Calculated properties

r2SCAN meta-GGA run on Ag₃AsSe₃ in R3c finished: hole mass (harmonic mean over directions) = 0.467 m_e
r2SCAN meta-GGA run on ordered Ga₀.₅Al₀.₅P₀.₆₂₅As₀.₃₇₅ in Pmm2 finished: hole mass (harmonic mean over directions) = 0.269 m_e, median energy of the optical transitions = 4.850 eV
SCAN+rVV10 run on Cs2PdF6 in Fm-3m finished: hole mass (harmonic mean over directions) = 4.315 m_e
r2SCAN+rVV10 run on C4H8N10O8 in P-1, +1.6% biaxial strain in the (010) plane, other dimensions held (remark: doubtful) finished: hole mass (harmonic mean over directions) = 7.324 m_e
DFT (PBEsol) run on Bi₂TeO₆ in Cmce finished: hole mass (harmonic mean over directions) = 2.646 m_e, median energy of the optical transitions = 6.431 eV
mBJ run on CaPdO₃ in P6₃/mmc, at 4 GPa finished: hole mass (harmonic mean over directions) = 2.470 m_e
SCAN+rVV10 run on ordered MgS₀.₁₂₅Se₀.₈₇₅ in P3m1, biaxially strained by -1.5% in the (0001) plane finished: hole mass (harmonic mean over directions) = 0.807 m_e
r2SCAN+D3(BJ) run on Kr in P6₃/mmc finished: hole mass (harmonic mean over directions) = 2.256 m_e, shear modulus (Hill average) = 1.90 GPa, Young's modulus (Hill average) = 4.75 GPa, elastic constant C11 = 5.89 GPa, elastic constant C12 = 2.21 GPa
HLE17 run on Na2AuGaF6 in C2/m, on the lattice of Ag2AuGaF6 (remark: doubtful) finished: hole mass (harmonic mean over directions) = 6.508 m_e
r2SCAN+D3(BJ) run on C₁₂Cl₈N₄O₂ in C2/m finished: hole mass (harmonic mean over directions) = 1.984 m_e
r2SCAN meta-GGA run on SiC₂N₄ in Pn3̄m, biaxially strained by +1% in the (001) plane (remark: doubtful) finished: hole mass (harmonic mean over directions) = 0.867 m_e
TASK run on K2NiF4-type Ca₂GeO₄, biaxially strained by -0.75% in the (001) plane finished: hole mass (harmonic mean over directions) = 1.360 m_e
rVV10 run on C₈H₁₈N₂Se₄ in C2/m (remark: doubtful) finished: hole mass (harmonic mean over directions) = 2.398 m_e
r2SCAN meta-GGA run on tetragonal SrSnO₃ in I4/mcm, -3.6% axial strain along [110] at fixed cross-section (remark: doubtful) finished: hole mass (harmonic mean over directions) = 1.482 m_e
SG4 run on MgPb₄SSe₄ in I4/m, biaxially strained by -0.5% in the (001) plane finished: hole mass (harmonic mean over directions) = 0.178 m_e, energy relative to the unstrained cell = 0.662 meV/atom, mean in-plane stress, positive in tension = -0.778 GPa
HSE06+D3 run on Ne in Im3̄m (remark: doubtful: two programs disagree under rVV10) finished: hole mass (harmonic mean over directions) = 4.816 m_e
r2SCAN meta-GGA run on Na₃ReO₄ in Imm2 finished: hole mass (harmonic mean over directions) = 1.817 m_e
DFT-LDA run on Al2TeS4 in C2/m, +4.5% shear strain between [010] and [100] finished: hole mass (harmonic mean over directions) = 0.996 m_e
rMS-RPBEl run on Na2ScSbSe4 in P2/m (remark: doubtful) finished: hole mass (harmonic mean over directions) = 0.383 m_e
DFT (PBEsol) run on Na₃CaYS₄ in P4̄3m finished: hole mass (harmonic mean over directions) = 1.366 m_e, shear modulus (Hill average) = 11.74 GPa, Young's modulus (Hill average) = 32.23 GPa, elastic constant C11 = 58.36 GPa, elastic constant C12 = 34.30 GPa
HSE06 hybrid DFT run on ordered LaTa₀.₅Nb₀.₅O₄ in C2, biaxially strained by -1.6% in the (100) plane (remark: doubtful) finished: hole mass (harmonic mean over directions) = 2.009 m_e
MS0 run on wurtzite MgTe, under uniaxial strain of -3% in the [112̄0] direction finished: hole mass (harmonic mean over directions) = 0.565 m_e, energy relative to the unstrained cell = 4.012 meV/atom, uniaxial stress, positive in tension = -1.266 GPa
r2SCAN meta-GGA run on MgCd₅S₆ in C222 finished: hole mass (harmonic mean over directions) = 0.425 m_e
mBJ run on CaAl₂ZrO₆ in P4/mmm, using the SrAl₂ZrO₆ cell parameters finished: hole mass (harmonic mean over directions) = 0.938 m_e
DFT (PBEsol) run on Sr2TeSeV4O16 in C2/m, +0.5% uniaxial strain along [100] (remark: doubtful) finished: hole mass (harmonic mean over directions) = 3.025 m_e
vdW-DF2 run on CO₂ in Pbcn (remark: doubtful) finished: hole mass (harmonic mean over directions) = 2.671 m_e
r2SCAN+D3(BJ) run on SnPt₂O₆ in C2/m, [001], [010] shear strain component = +3% finished: hole mass (harmonic mean over directions) = 2.243 m_e, energy relative to the unstrained cell = 2.210 meV/atom, shear stress = 1.934 GPa
GLLB-SC run on GeClI in Pnma (remark: doubtful) finished: hole mass (harmonic mean over directions) = 0.909 m_e
GLLB-SC run on Mg₂PbF₆ in P3̄1m (remark: doubtful) finished: hole mass (harmonic mean over directions) = 1.487 m_e
r2SCAN meta-GGA run on ordered In₀.₅Al₀.₅Te in Cm (remark: doubtful) finished: hole mass (harmonic mean over directions) = 0.526 m_e
r2SCAN+rVV10 run on C₅Cl₈F₄N₂O in C2/c finished: hole mass (harmonic mean over directions) = 3.672 m_e
DFT (PBEsol) run on Cs₂CdGeO₄ in I4̄ (remark: doubtful) finished: hole mass (harmonic mean over directions) = 2.668 m_e